* Cu3AgSb4 in Cm: r2SCAN-L (remark: doubtful: it includes the strain energy of another functional's geometry) energy of mixing from AgSb and CuSb in the Cmcm structure 22.95 meV/atom